Formula & Symmetry & Case & Method & Remark & Result \\
\hline
α-Ga2O3 & R-3c & As on Ga's site, charge +2, no free-carrier scattering, averaged over directions & r2SCAN + T-matrix and Boltzmann transport & this method missed its lab check on dopants that give free carriers; the defect's scattering is probably a little low & threshold defect concentration (lowering the lattice thermal conductivity at 300 K by 10%) 1.9e+20 cm⁻³ \\
Ga1 In1 O4 Zn1 & R3m, No. 160 & yttrium substitutional on gallium, direction-averaged, ordered cell, neutral charge state & r2SCAN + T-matrix and Boltzmann transport & this method missed its lab check; the real, disordered material conducts heat much less well & threshold defect concentration (lowering the lattice thermal conductivity at 300 K by 10%) 1e+20 cm⁻³ \\
β-Si$_{3}$N$_{4}$ & P6$_{3}$/m, No. 176 & vacant N lattice site, N(6h) site, q = +1, phonon-electron scattering neglected, directionally averaged & HSE06 (partly with r2SCAN force constants) + T-matrix and Boltzmann transport & the same calculation in r2SCAN missed its lab check on dopants that give free carriers; the defect's scattering is probably a little low; this method makes the pure crystal's conductivity far too high; a defect's relative effect may be much too large; a lower structure may have been missed; this charge state may not be the stable one & threshold defect concentration (lowering the lattice thermal conductivity at 300 K by 10%) 4.1e+18 cm⁻³; threshold defect concentration (lowering the lattice thermal conductivity at 300 K by 50%) 6.1e+19 cm⁻³ \\
As1 Ga1 & - & nitrogen at an interstitial site, defects of charge -1, ignoring scattering from mobile carriers & HSE06 (partly with r2SCAN force constants) + T-matrix and Boltzmann transport & the same calculation in r2SCAN missed its lab check on dopants that give free carriers; the defect's scattering is probably a little low; from a small supercell, whose images affect the defect strongly; rough, as an atom is too loosely held to be harmonic & threshold defect concentration (lowering the lattice thermal conductivity at 300 K by 10%) 3.4e+18 cm⁻³; threshold defect concentration (lowering the lattice thermal conductivity at 300 K by 50%) 6.8e+19 cm⁻³ \\
Si & - & substitutional zinc atom, defects of charge -2, ignoring scattering from mobile carriers & r2SCAN + T-matrix and Boltzmann transport & this method missed its lab check on dopants that give free carriers & threshold defect concentration (lowering the lattice thermal conductivity at 300 K by 10%) 5.9e+18 cm⁻³; threshold defect concentration (lowering the lattice thermal conductivity at 300 K by 50%) 1.3e+20 cm⁻³ \\
3C-SiC & F$\bar{4}$3m, No. 216 & cadmium substitutional on carbon, defects of charge +4, ignoring scattering from mobile carriers & r2SCAN + T-matrix and Boltzmann transport & this method missed its lab check on dopants that give free carriers; the defect's scattering is probably a little low & threshold defect concentration (lowering the lattice thermal conductivity at 300 K by 10%) 6.3e+17 cm⁻³; threshold defect concentration (lowering the lattice thermal conductivity at 300 K by 50%) 3.6e+19 cm⁻³ \\
cubic BN & - & yttrium substitutional on boron, electrically neutral & PBEsol (partly with r2SCAN force constants) + T-matrix and Boltzmann transport & the same calculation in r2SCAN missed its lab check; from a small supercell, whose images affect the defect strongly & threshold defect concentration (lowering the lattice thermal conductivity at 300 K by 10%) 2.4e+18 cm⁻³; threshold defect concentration (lowering the lattice thermal conductivity at 300 K by 50%) 3.9e+19 cm⁻³ \\
Mg1 O1 & - & gold substitutional on magnesium, defects of charge -1, ignoring scattering from mobile carriers & r2SCAN + T-matrix and Boltzmann transport & this method missed its lab check on dopants that give free carriers; the defect's scattering is probably a little low; may not be converged in the phonon mesh & threshold defect concentration (lowering the lattice thermal conductivity at 300 K by 10%) 1.9e+19 cm⁻³; threshold defect concentration (lowering the lattice thermal conductivity at 300 K by 50%) 2.4e+20 cm⁻³ \\
c-BAs & - & chromium at an interstitial site, electrically neutral & HSE06 (partly with r2SCAN force constants) + T-matrix and Boltzmann transport & the same calculation in r2SCAN missed its lab check; from a small supercell, whose images affect the defect strongly & threshold defect concentration (lowering the lattice thermal conductivity at 300 K by 10%) 2.4e+17 cm⁻³; threshold defect concentration (lowering the lattice thermal conductivity at 300 K by 50%) 2.6e+18 cm⁻³ \\
Ge & - & sodium at an interstitial site, defects of charge +1, ignoring scattering from mobile carriers & r2SCAN + T-matrix and Boltzmann transport & this method missed its lab check on dopants that give free carriers & threshold defect concentration (lowering the lattice thermal conductivity at 300 K by 10%) 3.1e+19 cm⁻³; threshold defect concentration (lowering the lattice thermal conductivity at 300 K by 50%) 7.5e+20 cm⁻³ \\
Ga1 P1 & - & hydrogen at an interstitial site, defects of charge +1, ignoring scattering from mobile carriers & HSE06 (partly with r2SCAN force constants) + T-matrix and Boltzmann transport & the same calculation in r2SCAN missed its lab check on dopants that give free carriers; the defect's scattering is probably a little low; rough, as an atom is too loosely held to be harmonic & threshold defect concentration (lowering the lattice thermal conductivity at 300 K by 10%) 8.8e+17 cm⁻³; threshold defect concentration (lowering the lattice thermal conductivity at 300 K by 50%) 2.4e+19 cm⁻³ \\
wurtzite ZnO & P63mc & Sb on Zn's site, charge +1, no free-carrier scattering, averaged over directions & HSE06 (partly with r2SCAN force constants) + T-matrix and Boltzmann transport & the same calculation in r2SCAN missed its lab check on dopants that give free carriers; the defect's scattering is probably a little low & threshold defect concentration (lowering the lattice thermal conductivity at 300 K by 10%) 2.8e+18 cm⁻³; threshold defect concentration (lowering the lattice thermal conductivity at 300 K by 50%) 6.3e+19 cm⁻³ \\
zinc blende Ge$_{0.5}$Si$_{0.5}$ & - & niobium substitutional on silicon, ordered cell, defect charge -1, 2S = 2, no phonon scattering by free carriers & PBEsol (partly with r2SCAN force constants) + T-matrix and Boltzmann transport & the same calculation in r2SCAN missed its lab check on dopants that give free carriers; leaves out scattering by the defect's spin or reorientation; from a small supercell, whose images affect the defect strongly; the real, disordered material conducts heat much less well & threshold defect concentration (lowering the lattice thermal conductivity at 300 K by 10%) 1e+18 cm⁻³; threshold defect concentration (lowering the lattice thermal conductivity at 300 K by 50%) 3.1e+19 cm⁻³ \\
wurtzite AlN & P63mc & interstitial Ta, charge +5, no free-carrier scattering, averaged over directions & PBEsol (partly with r2SCAN force constants) + T-matrix and Boltzmann transport & the same calculation in r2SCAN missed its lab check on dopants that give free carriers; the defect's scattering is probably a little low & threshold defect concentration (lowering the lattice thermal conductivity at 300 K by 10%) 1.3e+18 cm⁻³; threshold defect concentration (lowering the lattice thermal conductivity at 300 K by 50%) 1.8e+19 cm⁻³ \\
zinc-blende InAs & F-43m & Si on As's site, charge -1, no free-carrier scattering & PBEsol (partly with r2SCAN force constants) + T-matrix and Boltzmann transport & the same calculation in r2SCAN missed its lab check on dopants that give free carriers; the defect's scattering is probably a little low; the host's gap nearly or wholly closes in this functional & threshold defect concentration (lowering the lattice thermal conductivity at 300 K by 10%) 5.8e+19 cm⁻³ \\
C & Fd-3m & interstitial As, charge +2, 1 unpaired electron, no free-carrier scattering & HSE06 (partly with r2SCAN force constants) + T-matrix and Boltzmann transport & the same calculation in r2SCAN missed its lab check on dopants that give free carriers; leaves out scattering by the defect's spin or reorientation; from a small supercell, whose images affect the defect strongly & threshold defect concentration (lowering the lattice thermal conductivity at 300 K by 10%) 6.9e+17 cm⁻³; threshold defect concentration (lowering the lattice thermal conductivity at 300 K by 50%) 1e+19 cm⁻³ \\
cassiterite (SnO$_{2}$) & - & yttrium substitutional on tin, q = -1, w/o free-carrier scattering, directional avg. & r2SCAN + T-matrix and Boltzmann transport & this method missed its lab check on dopants that give free carriers; the defect's scattering is probably a little low & threshold defect concentration (lowering the lattice thermal conductivity at 300 K by 10%) 5.8e+19 cm⁻³ \\
baddeleyite (ZrO$_{2}$) & - & fluorine substitutional on oxygen, threefold-coordinated O site, +1 charge state, free-carrier scattering neglected, directionally averaged & HSE06 (partly with r2SCAN force constants) + T-matrix and Boltzmann transport & the same calculation in r2SCAN missed its lab check on dopants that give free carriers; the defect's scattering is probably a little low; the host's anharmonic force constants fit less well than usual & threshold defect concentration (lowering the lattice thermal conductivity at 300 K by 10%) 4.2e+20 cm⁻³ \\
α-Al$_{2}$O$_{3}$ & - & palladium substitutional on aluminum, q = +1, w/o free-carrier scattering, directional avg. & PBEsol (partly with r2SCAN force constants) + T-matrix and Boltzmann transport & the same calculation in r2SCAN missed its lab check on dopants that give free carriers; the defect's scattering is probably a little low & threshold defect concentration (lowering the lattice thermal conductivity at 300 K by 10%) 3.8e+19 cm⁻³; threshold defect concentration (lowering the lattice thermal conductivity at 300 K by 50%) 6.1e+20 cm⁻³ \\
zinc-blende AlAs & F-43m & Co on Al's site, charge -1, 3 unpaired electrons, no free-carrier scattering & PBEsol (partly with r2SCAN force constants) + T-matrix and Boltzmann transport & the same calculation in r2SCAN missed its lab check on dopants that give free carriers; the defect's scattering is probably a little low; leaves out scattering by the defect's spin or reorientation & threshold defect concentration (lowering the lattice thermal conductivity at 300 K by 10%) 2.5e+19 cm⁻³; threshold defect concentration (lowering the lattice thermal conductivity at 300 K by 50%) 3.5e+20 cm⁻³ \\
monoclinic HfO$_{2}$ & P2$_{1}$/c, No. 14 & arsenic substitutional on hafnium, q = -1, w/o free-carrier scattering, directional avg. & HSE06 (partly with r2SCAN force constants) + T-matrix and Boltzmann transport & the same calculation in r2SCAN missed its lab check on dopants that give free carriers; the defect's scattering is probably a little low; the host's anharmonic force constants fit less well than usual & threshold defect concentration (lowering the lattice thermal conductivity at 300 K by 10%) 9.4e+19 cm⁻³ \\
bixbyite In$_{2}$O$_{3}$ & Ia$\bar{3}$, No. 206 & palladium substitutional on indium, indium site of S$_{6}$ point symmetry, charge q = +1, scattering from mobile carriers omitted & HSE06 (partly with r2SCAN force constants) + T-matrix and Boltzmann transport & the same calculation in r2SCAN missed its lab check on dopants that give free carriers; the defect's scattering is probably a little low & threshold defect concentration (lowering the lattice thermal conductivity at 300 K by 10%) 2.5e+20 cm⁻³ \\
c-BP & - & oxygen substitutional on phosphorus, q = -1, O relaxed off-site, no electron–phonon scattering & HSE06 (partly with r2SCAN force constants) + T-matrix and Boltzmann transport & the same calculation in r2SCAN missed its lab check on dopants that give free carriers; from a small supercell, whose images affect the defect strongly & threshold defect concentration (lowering the lattice thermal conductivity at 300 K by 10%) 1.6e+18 cm⁻³; threshold defect concentration (lowering the lattice thermal conductivity at 300 K by 50%) 2.7e+19 cm⁻³ \\
Ga1 N1 & - & platinum substitutional on gallium, charge q = 0, 2S = 3, direction-averaged & HSE06 (partly with r2SCAN force constants) + T-matrix and Boltzmann transport & the same calculation in r2SCAN missed its lab check; leaves out scattering by the defect's spin or reorientation & threshold defect concentration (lowering the lattice thermal conductivity at 300 K by 10%) 2.4e+18 cm⁻³; threshold defect concentration (lowering the lattice thermal conductivity at 300 K by 50%) 5.8e+19 cm⁻³ \\